An ordered monolayer of the amine C18H39N (R-NH2 → RNH2*, R = octadecyl) on bare Pd(111) (5.09 molecules per nm², 1 per cell) was studied in r2SCAN+rVV10 on rev-vdW-DF2 geometries (remark: not checked against measurements; r2SCAN+rVV10's magnetism here may be an artefact), where its ΔE_rxn per molecule (vs uncoated surface + gas, negative if favourable) equals -2.31 eV and its bare-substrate work function equals 5.34 eV.

An ordered monolayer of the carboxylic acid C5H10O2 (R-COOH → RCOO* + ½ H2, R = butyl) on bare β-Mo2N(001) (5.54 molecules per nm², 1 per cell) was studied in rev-vdW-DF2 (remark: not checked against measurements; r2SCAN+rVV10's magnetism here may be an artefact; the uncoated surface has a lower, rebuilt form), where its ΔE_rxn per molecule (vs uncoated surface + gas, negative if favourable) equals -2.69 eV and its SAM formation energy per area vs the unfunctionalized surface and gas-phase precursor (favorable when negative) equals -14.9 eV/nm².